Computed values

With PBEsol, we obtain for MgCdSn2O6 in R3 ((0001) biaxial strain, ε = +1%) a harmonic mean of the directional hole effective masses of 2.241 m0, an energy difference ΔE with respect to the unstrained lattice of 2.296 meV/atom and an average in-plane stress (σxx + σyy)/2 (tensile > 0) of 3.245 GPa. With vdW-DF-C09, we obtain for InSb3S6 in R3m (strained +4.5% in shear between [11-20] and [1-100]) a harmonic mean of the directional hole effective masses of 0.793 m0. Calculations on Na2SiO3 in Cmc21 (+2.4% biaxial strain in (010), no Poisson relaxation) with PBEsol+D3 (remark: doubtful) yield a harmonic mean of the directional hole effective masses of 3.266 m0. Calculations on Y2Sc5AlN8 in C222 with SCAN yield a harmonic mean of the directional hole effective masses of 0.355 m0. With RPBE, we obtain for Ga3Al3P5As in P3m1 ((0001) biaxial strain, ε = +0.5%) a harmonic mean of the directional hole effective masses of 0.318 m0, an energy difference ΔE with respect to the unstrained lattice of 0.545 meV/atom and an average in-plane stress (σxx + σyy)/2 (tensile > 0) of 0.846 GPa. Calculations on NaGe3P3 in Pmc21 ((001) biaxial strain, ε = -3%) with PBE+D3 yield a harmonic mean of the directional hole effective masses of 0.833 m0. Calculations on GeSc4Te7 in P-3m1 with rVV10 yield a harmonic mean of the directional hole effective masses of 0.404 m0, a G_Hill of 18.92 GPa, a polycrystalline Young's modulus (Hill) of 47.62 GPa, a single-crystal elastic constant C11 of 71.67 GPa and a single-crystal elastic constant C12 of 19.72 GPa. Calculations on In4GaAlN6 in P3m1 with LDA yield a harmonic mean of the directional hole effective masses of 0.176 m0.